1. WCl$_3$Br (C2/m, No. 12), $\mathrm{I_{Br}}$, 1/6 substitution: HSE06+D3(BJ) (remark: doubtful) calculated largest eigenvalue gap in the neighborhood of the Fermi level 1.075 eV
2. In$_4$GaAs$_2$Sb$_3$(100) surface (I$\bar{4}$m2, No. 119), 6.7 Å slab: AM05 electron affinity (EA) 4.3 eV
3. SrPtIn (P$\bar{6}$2m, No. 189): PBEsol density of states within about 0.2 eV of the Fermi energy 0.557 states/eV per atom
4. Zn$_3$CdSSe$_2$Te (Pm, No. 6): Stillinger-Weber (force field) G$_{VRH}$ 33.41 GPa, Hill-averaged Young's modulus 86.81 GPa, highest Gamma-point phonon wavenumber of the calculated cell 408.1 cm⁻¹, alloy formation enthalpy from the Amm2 parent compounds Cd$_4$SSe$_2$Te and Zn$_4$SSe$_2$Te 14.79 meV per atom, Poisson's ratio (Hill) 0.299, longitudinal sound velocity v$_l$ (polycrystalline) 4.704 km s⁻¹